Computed values

Q: What does r²SCAN give for Sr5Cr3F19 in P1, triclinic?
A: The formation energy is -3.74 eV per atom.

Q: What does r²SCAN give for the (210) surface of B2 MnNi in Pm-3m?
A: The surface energy γ is 2.21 J/m2.

Q: What does revTPSS give for CaNiIn5 in P4/mmm, tetragonal?
A: The net spin moment is 0.00 μ_B/atom.

Q: What does r²SCAN give for the (110) surface of Pt7Cu in Fm-3m?
A: The work function is 5.26 eV.